Compound	Symmetry	Case	Functional	Remark	Result
HfZrO$_4$	Pc	complex of a La-on-Zr substitution and a W-on-Hf substitution, polar orthorhombic phase, Hf and Zr in alternate (001) planes, charge 0, spin 1/2, about C1 symmetry, nucleus: W with 7 O at 1.85 to 2.28 Å, part of the defect and with the most spin	HSE06	transition-metal guests' couplings missed their lab check; the orbital term is left out, and may be large; the isotropic part lacks core polarization; in a test radical the isotropic part was over 25% off the all-electron value	axial ¹⁸³W hyperfine coupling b (A∥ = a + 2b) -35.5 MHz
the product complex of the gas-phase ligand exchange RuH2Cl2 + AlH3 → RuH3Cl + AlH2Cl	-	triplet	PBE0-D3(BJ)//ωB97X-D3(BJ)	not checked against measurements	enthalpy at 298 K relative to the separated reactants -185.1 kJ/mol
AlN	-	complex of a Li-on-Al substitution and a Ti-on-Al substitution, q = -2, S = 1/2, approximate Cs symmetry	DD-PBE0 on HSE06 geometries	-	net spin on all the Al atoms 0.05 electrons; net spin on all the Li atoms 0.00 electrons; net spin on all the N atoms 0.07 electrons; net spin on all the Ti atoms 0.88 electrons
a-Si$_2$N$_2$O slab carrying 1.7 NH$_2$, 3.4 OH and 3.4 NH per nm² of surface	-	etch step (*N)(*O)2Si(OH) + H2O(g) + H2O(g) → (*N)(*O)Si(OH)2 + *OH + H2O(g) (H2O breaking the Si-O back bond, with a second H2O as the proton's relay), Si site with initial Si-O bond lengths of 1.62, 1.63 and 1.63 Å and Si-N of 1.71 Å, cleavage of the 1.63 Å bond, 1.18 nm² surface cell	r²SCAN+rVV10	not checked against measurements; its edge-sharing tetrahedra may be unusually reactive; one patch of a glass that a learned potential made; one site of one small amorphous model; the surface is metastable, as it has a lower form	reaction energy (from the separated reactants to the separated products) 0.03 eV; reaction energy (from the separated reactants to the adsorbed products, before desorption) -1.05 eV